First-principles data

monoclinic HfO<sub>2</sub> [P2<sub>1</sub>/c], complex formed by N at an interstitial site and N at an interstitial site (N<sub>i</sub>–N<sub>i</sub>), C1-symmetric defect at the 3-fold O site, q = -2; HSE06 at r2SCAN's lattice; d(N–N) at the defect: 1.228 Å